tetragonal LaCoCuSi$_2$ (I$\bar{4}$m2) was studied in r2SCAN, where its shear modulus equals 80.3 GPa, its Young's modulus equals 195 GPa, its Poisson ratio equals 0.22, its density equals 6.28 g/cm³, its hydrostatic bulk modulus equals 114 GPa and its universal anisotropy index equals 0.33. Fe5Co3 (I4/mmm) was studied in r2SCAN, where its shear modulus equals 121 GPa, its Young's modulus equals 303 GPa, its Poisson ratio equals 0.26, its density equals 8.31 g/cm³, its hydrostatic bulk modulus equals 206 GPa and its universal anisotropy index equals 0.35. Within r2SCAN, hexagonal Pd$_6$SiAs$_2$ (P$\bar{6}$2m) is found to have a shear modulus of 36.5 GPa, a Young's modulus of 102 GPa, a Poisson ratio of 0.40, a density of 10 g/cm³, a hydrostatic bulk modulus of 162 GPa and a universal anisotropy index of 0.59. Within r2SCAN, hexagonal Mg$_{14}$NiBi (P$\bar{6}$m2) is found to have a shear modulus of 18.4 GPa, a Young's modulus of 48.5 GPa, a Poisson ratio of 0.32, a density of 2.92 g/cm³, a hydrostatic bulk modulus of 44.1 GPa and a universal anisotropy index of 0.11. orthorhombic SrAg$_2$AlSe$_4$ (I222) was studied in r²SCAN+rVV10, where its shear modulus equals 19.2 GPa, its Young's modulus equals 51.2 GPa, its Poisson ratio equals 0.34, its density equals 5.54 g/cm³, its hydrostatic bulk modulus equals 50.0 GPa and its universal anisotropy index equals 0.30. Within r2SCAN, Sc6Sb2Te3Se (C2/m) is found to have a shear modulus of 40.0 GPa, a Young's modulus of 101 GPa, a Poisson ratio of 0.26, a density of 5.47 g/cm³, a hydrostatic bulk modulus of 69.0 GPa and a universal anisotropy index of 0.94. Within r2SCAN, tetragonal CaNiCuGe$_2$ (I$\bar{4}$m2) is found to have a shear modulus of 43.3 GPa, a Young's modulus of 113 GPa, a Poisson ratio of 0.30, a density of 6.09 g/cm³, a hydrostatic bulk modulus of 94.0 GPa and a universal anisotropy index of 0.28. triclinic Sr$_3$Ga$_8$Ti$_3$O$_{20}$ (P$\bar{1}$) was studied in r²SCAN+U, where its shear modulus equals 43.9 GPa, its Young's modulus equals 114 GPa, its Poisson ratio equals 0.30, its density equals 4.75 g/cm³, its hydrostatic bulk modulus equals 88.5 GPa and its universal anisotropy index equals 0.61.